Simulation summary

When trigonal Fe$_2$Sr$_3$TeO$_9$ (P-3m1, no. 164) is calculated with HSE06 hybrid DFT, the calculated energy gap is 4.03 eV.

We ran r2SCAN meta-GGA on tetragonal Ga$_8$PdMg$_2$ (P4/mmm, no. 123) and found that its ratio of absorption cross-section to particle volume for a small sphere suspended in water at wavelengths of 400 to 700 nm is 6.4 μm²/μm³ and its ratio of absorption cross-section to particle volume for a small sphere suspended in water at wavelengths of 700 to 1350 nm is 1.7 μm²/μm³.

When orthorhombic SnZnO$_3$ (Pnma, no. 62) is calculated with r2SCAN meta-GGA, the convex hull distance ΔE$_{hull}$ is 73 meV/atom, the cohesive energy per atom is 4.35 eV atom⁻¹, the calculated density is 7.01 g/cm³ and the spin-orbit-corrected formation energy per atom is -1.698 eV atom⁻¹.

We ran r2SCAN shifted to the HSE06 gap+SOC on monoclinic BiBa$_4$AsI$_2$ (P2/m, no. 10) and found that its calculated onset–gap separation (E$_{onset}$ − E$_{gap}$) is 0.17 eV, its direct absorption edge (α = 10 μm⁻¹) is 2.06 eV, its direct optical absorption coefficient α at λ = 589 nm is 11 per μm and its ideal solar cell efficiency for a 0.5 μm thick absorber with direct absorption only is 27.6 %.